Computed values

When RuSi in Pm-3m (in shear on (112) along [-1-11], other stresses relaxed) is calculated with r²SCAN (remark: past the first instability in r2SCAN), the bond length d of the most stretched Ru–Ru pair at a shear strain of 17.5% is 3.165 angstrom, the bond length d of the most stretched Ru–Ru pair at a shear strain of 21% is 3.229 angstrom, the bond length d of the most stretched Ru–Ru pair at a shear strain of 24.5% is 3.294 angstrom and the bond length d of the most stretched Ru–Ru pair at a shear strain of 28% is 3.361 angstrom.
When the cleavage of the In–P bond by HCl in water for the In(OH)2(H2O)-PH2 cluster model of InP (3 additional explicit water molecules, 1 M preassociated etchant, incoming ligand binds to the metal first) is calculated with LC-ωPBE-D3(BJ)/SMD//B3LYP-D4 (remark: this method missed its lab check; includes the metal's uptake of water; the metal may hold too few waters), the ΔG(separated reactants → reactant complex) at 25 °C is -49.4 kJ mol⁻¹ and the ΔG‡ of the first step (concerted In–Cl formation and In–O cleavage) measured from the separated reactants at 25 °C is -32.9 kJ mol⁻¹.
When Re randomly substituted for Ti in TiSi2 (titanium disilicide) in No. 70 (36% of Ti sites, equivalent to 11.9 per 100 total lattice sites, no thermal vibrations, isotropic average) is calculated with PBEsol + Kubo-Greenwood, the ρ_res is 247 uOhm cm and the concentration-normalised residual resistivity of the defects is 21 μΩ cm per % of sites.
When the removal of one surface atom as Ge(g) on initially bare Si0.5Ge0.5(100), with buckled dimers (p(2×2)), after adsorbing 6.5 O per nm² (1.23 nm² cell) is calculated with RPBE//r2SCAN+rVV10 (remark: not checked against measurements; a rebuilt layer, which a real surface needn't reach; an upper bound; one random arrangement of the alloy), the E_removal (easiest site found, any ligands from the surface) is 4.69 eV.
We ran RPBE on a single Co adatom at an A step (with a square microfacet) of Ag(111) and found that its step attachment energy at the ascending step edge, relative to the terrace (negative if bound to the step) is -0.554 eV.
When a Sn atom occupying a C lattice site in MoC (molybdenum monocarbide) in No. 187 is calculated with PBEsol on r2SCAN geometries (remark: not checked against measurements), the heat of solution of tin (references: bulk Sn, diamond-phase carbon) is 8.24 eV.
We ran RPBE on rescaled PBEsol geometries on the solute Si on the (111) surface of Co in Fm-3m (unreconstructed, with the B step (close-packed, with a triangular microfacet), on the vicinal (332) surface with terraces 11.3 Å wide, one Si per 7.3 Å of step, relative to Si in place of a top-layer Co atom in the terrace's middle) (remark: not checked against measurements) and found that its relative energy of the solute on a step-edge Co lattice site is -0.11 eV, its substitutional site energy at a surface-layer Co position at the step bottom is 0.39 eV, its site energy E_site as an adatom attached to the step edge (bulk reference for the extra host Co atom) is 0.42 eV and its terrace adatom site energy E_site (bulk reference for the extra host Co atom) is 1.21 eV.
When the band of the Si-O stretch of OH bonded to Hf and Si (mixed with the bend of OH bonded to Si; motion of the slab's own bonds; one mode per cell) at the reacting site after the step O-HfCl3* + Me2NNH2 → O-HfCl2(NHNMe2)* + HCl (earlier: HfCl4 binds at O-H and loses Cl as HCl) on α-cristobalite SiO2(101) with 4.9 single silanols per nm² (1.6 nm² cell) is calculated with PBEsol (remark: such values missed their lab check in r2SCAN+rVV10; the product may have lower forms), the vibrational frequency in the harmonic approximation is 823 cm^-1.
We ran rev-vdW-DF2 on Cl-precovered Ir(111) (6.8 Cl per nm²) with adsorbed IrCl(CO)3 (A = 1.03 nm²) and found that its net charge of the adsorbed species by Bader analysis is -0.03 e, its work function change upon adsorption, ΔΦ is 0.19 eV and its largest harmonic frequency of the adsorbed species is 2055 cm^-1.
We ran r2SCAN+rVV10//rev-vdW-DF2 on an adlayer of CuCp on Al/Cu-terminated θ-CuAl2(101) (A = 1.41 nm²) (remark: not checked against measurements) and found that its mean energy of formation per adsorbate from Cu(s), CH4(g) and H2(g) at 0.7 per nm² is 5.60 eV, its mean energy of formation per adsorbate from Cu(s), CH4(g) and H2(g) at 1.4 per nm² is 5.68 eV, its mean energy of formation per adsorbate from Cu(s), CH4(g) and H2(g) at 3.6 per nm² is 6.16 eV and its mean energy of formation per adsorbate from Cu(s), CH4(g) and H2(g) at 4.3 per nm² is 6.29 eV.
We ran r²SCAN on 2D TaOBrI of NbOI2 type with alternating Br–I bridge order and metal pairing across Br (polar initial guess, then relaxed) (remark: not checked against measurements; it has no polar well) and found that its valence band edge referenced to the upper vacuum level is -5.547 eV and its CBM energy referenced to the top-surface vacuum level is -4.412 eV.
When wurtzite CdSe (P63mc) with Cl on 6.25% of the Se sites (1.1×10²¹ cm⁻³) (periodic array of neutral dopants, at the undoped r2SCAN+rVV10 lattice, no spin-orbit coupling) is calculated with LAK on r2SCAN geometries (remark: not checked against measurements), the EF relative to the CB edge is 1.332 eV.
We ran PBEsol on HSE06 geometries on F on O's site next to Y on Ge's site in alpha-quartz GeO2 in P3121 (charge +1, spin 1/2, about C1 symmetry, nucleus: Ge with 4 O at 1.73 to 1.74 Å, 3.6 Å from the atom with the most spin) and found that its ⁷³Ge NQCC (eQV_zz/h) is -9.64 MHz and its net spin within the atom's Voronoi cell is 0.000 electrons.
We ran HSE06 (relaxed in HSE06) on F on O's site in amorphous In-Ga-Zn oxide (In:Ga:Zn = 1:3:6) (at an O site originally bonded to Zn at 1.92 Å, Zn at 1.97 Å, Ga at 2.03 Å, In at 2.23 Å) (remark: a learned potential made the glass; not checked against measurements; one site in one model; one of its charges may have a lower form; the ion has left its site, so it's more like an interstitial near a neutral vacancy; a lower form of another sort isn't counted) and found that its E_CBM - E(−/+) is -0.38 eV.
When the second intermediate in the aqueous cleavage of the Ge-O bond of Ge(OH)3-OSiH3 (a cluster model of SiGe's oxide) by acid hydrolysis with H3O⁺ (2 further explicit waters, etchant at 1 mol/L, associative path; at this point: adduct) is calculated with B3LYP-D4/C-PCM, the length of the Ge–O bond to the leaving group is 1.951 angstrom.
When Co/Si-terminated CoSi2(110) with adsorbed SiClF3 is calculated with detailed balance with unit sticking on rev-vdW-DF2 (remark: this method missed its lab check on binding energies), the base-10 logarithm of the desorption rate constant in s⁻¹ at 200 °C is 13.1, the base-10 logarithm of the desorption rate constant in s⁻¹ at 300 °C is 13.5 and the base-10 logarithm of the desorption rate constant in s⁻¹ at 400 °C is 13.7.
When an ordered monolayer of the alcohol C8H18O (R-OH → RO* + ½ H2, R = octyl) on adsorbate-free Al(111) surface (grafting density 4.84 molecules/nm², 1 per simulation cell) is calculated with rev-vdW-DF2 (remark: not checked against measurements; a thicker slab binds a little more weakly), the monolayer formation energy per molecule from the uncoated substrate and the vapor (negative values favorable) is -1.64 eV and the monolayer formation energy per unit area from the uncoated surface and the gas (negative if favourable) is -7.9 eV/nm².
We ran binary-encounter-Bethe (BEB) theory on G0W0 levels//ωB97X-D3(BJ) on gaseous SiMe2(NHMe) (name: dimethyl(methylamido)silicon) (remark: not checked against measurements) and found that its total EI cross section (50 eV) is 15.5 Å², its total EI cross section (70 eV) is 16.1 Å², its total EI cross section (100 eV) is 15.4 Å², its total EI cross section (200 eV) is 11.9 Å², its total EI cross section (500 eV) is 6.82 Å² and its total EI cross section (1000 eV) is 4.10 Å².
When interstitial H in amorphous In-Ga-Zn oxide (In:Ga:Zn = 3:1:2) (168-atom sample no. 3) is calculated with HSE06 (relaxed in HSE06) + transition-state theory with r2SCAN prefactors (remark: a learned potential made the glass; the activation energy is too high, to judge by measurements; corrected for the glass's own relaxation), the defect diffusivity at 100 °C in charge state +1, as log10(D in cm²/s) is -18.1, the defect diffusivity at 200 °C in charge state +1, as log10(D in cm²/s) is -14.5, the defect diffusivity at 300 °C in charge state +1, as log10(D in cm²/s) is -12.2 and the defect diffusivity at 400 °C in charge state +1, as log10(D in cm²/s) is -10.6.
When Cd on N's site in TiN in Fm-3m (rich limits set by the pure elements or spontaneous vacancies, ignoring other compounds) is calculated with optB86b-vdW on r2SCAN geometries (remark: not checked against measurements), the solution energy of Cd under Ti-rich conditions, relative to bulk Cd is 7.11 eV and the solution energy of Cd under N-rich conditions, relative to bulk Cd is 9.63 eV.
We ran HSE06 on Mg on Al's site next to N on O's site in α-Al2O3 in R-3c (charge -1, spin 1/2, about C1 symmetry, nucleus: Mg with 5 O at 1.93 to 2.12 Å and 1 N at 2.18 Å, part of the defect, 2.18 Å from the atom with the most spin) and found that its ²⁵Mg quadrupolar coupling constant CQ is 4.48 MHz, its EFG asymmetry parameter η is 0.21, its net spin within the atom's Voronoi cell is 0.024 electrons, its s-orbital spin population in the atom's PAW sphere is 0.002 electrons, its p-orbital spin population in the atom's PAW sphere is 0.004 electrons and its integrated d spin density inside the atomic PAW sphere is 0.003 electrons.
We ran ωB97M-V/SMD//B3LYP-D4 with no outer waters on [Sr(C6H4O2)(OH)(H2O)6]− in water (distorted capped square antiprismatic, singlet, ligand bound by 2 phenolic O; ligand, in any protonation state: catecholate) and found that its E_HOMO is -6.998 eV, its lowest unoccupied molecular orbital (LUMO) energy (state may be diffuse) is 0.547 eV, its continuum solvation energy is -314.2 kJ mol⁻¹ and its dipole moment (origin at the center of mass) is 6.36 D.
When the reaction C2* → 2 C* on Al/Co-terminated CoAl(110) precovered with 6.6 AlCl per nm² (0.91 nm² cell) is calculated with RPBE//rev-vdW-DF2 (remark: not checked against measurements), the energy change of the surface reaction, each species adsorbed on its own is 0.08 eV.
We ran harmonic transition-state theory on RPBE//rev-vdW-DF2 on the reaction Hf(cyclo[CCHCHCHCH])(N(CH3)2)3* → Hf(N(CH3)2)3* + cyclo[CCHCHCHCH]* on Hf/N-terminated HfN(100) (remark: an adsorbate's ring lies on the surface, and has nearly left its metal; no saddle was found on the path) and found that its base-10 logarithm of the forward reaction rate constant in s⁻¹ at 200 °C is 5.1, its base-10 logarithm of the forward reaction rate constant in s⁻¹ at 300 °C is 6.6 and its base-10 logarithm of the forward reaction rate constant in s⁻¹ at 400 °C is 7.7.